Calculated properties

Formula & Case & Theory & Remark & As 3d5/2 BE (vs. E_vac of the adsorbate-free surface, one-point calibration to experiment) [eV] \\
\hline
bare InP(110) & As atom (bonded to 3 H, and to In of the surface) of intact adsorbed AsH3, coverage 0.68 per nm² & r2SCAN ΔSCF on r2SCAN+rVV10 geometries & its lab check passed, but had no case like this; its calibration, in a metal, may not carry over & 48.17 \\
clean (110)-oriented InAs surface & surface As atom (bonded to H and 3 In; 0.4 Å below the adsorbate-free surface's top heavy atom) beside the adsorbed product of the step MeOH → OMe* + H* (MeOH dissociates at a bond to H), coverage 0.64 per nm² & r2SCAN ΔSCF on r2SCAN+rVV10 geometries & its lab check passed, but had no case like this; its calibration, in a metal, may not carry over; the product may have lower forms & 45.97 \\